Simulation summary

Compound, Space group, Case, Functional, Remark, Energy of substitution [eV]
CaZn, #194, "lithium replacing zinc (Li_Zn) (site 2 of 2), 1 in 16", optPBE-vdW, -, 0.6
Sr₂NiSi₃, #25, "cobalt replacing nickel (Co_Ni), 1 in 4", MACE-MPA-0 (machine-learned potential), -, 0.5
ordered Ag₂Te₀.₅Se₂.₅, #87, "bismuth replacing selenium (Bi_Se) (next to 5 Ag and 1 Te), 1 in 15", r2SCAN, -, 0.4
Mg₃Y₄Sn, #166, "lead replacing magnesium (Pb_Mg) (next to 3 Mg, 3 Sn and 8 Y), 1 in 12", r2SCAN, -, -1.2
ordered Sn₀.₅Ge₀.₅Te, #5, "antimony replacing tin (Sb_Sn) (site 2 of 3), 1 in 9", r2SCAN, doubtful, 0.9
SrAl, Cmcm, "Cd substituting for Al (4-fold site), 1 in 16", PBEsol, -, -0.2
Au₇Ag₅, #12, "palladium replacing silver (Pd_Ag) (next to 5 Ag and 7 Au), 1 in 15", LDA, doubtful: it includes the strain energy of another functional's geometry, -0.1
LaGe5, Immm, "Sn substituting for Ge (10-fold site), 1 in 20", HSE06, -, 0.0
CdZnGeO₄, #74, "indium replacing zinc (In_Zn), 1 in 4", r2SCAN, doubtful, 0.7
Y4PdAg2Ga, R-3m, "Cd substituting for Ga, 1 in 4", N12, doubtful: it includes the strain energy of another functional's geometry, 0.8
Ca₄Zr₃TaN₈, #166, "hafnium replacing zirconium (Hf_Zr), 1 in 6", PET-OMat-S (machine-learned potential), -, -0.3
ordered Ta₀.₅Nb₀.₅W₂, #164, "lead replacing tantalum (Pb_Ta), 1 in 6", PBEsol, -, 3.2
Bi₂STeCl₂, #156, "iodine replacing chlorine (I_Cl) (site 1 of 2), 1 in 8", rVV10, -, 0.6
ScNiZn4, Pmma, "Hf substituting for Sc, 1 in 4", AM05, doubtful: it includes the strain energy of another functional's geometry, 0.4
Ca₃LaPd₄, #123, "yttrium replacing lanthanum (Y_La), 1 in 4", PET-MAD-S 1.6 (machine-learned potential), -, -0.3
Sr₈Bi₄OF₂, #139, "selenium replacing bismuth (Se_Bi) (14-fold site), 1 in 8", HSE06, doubtful: it includes the strain energy of another functional's geometry, -0.4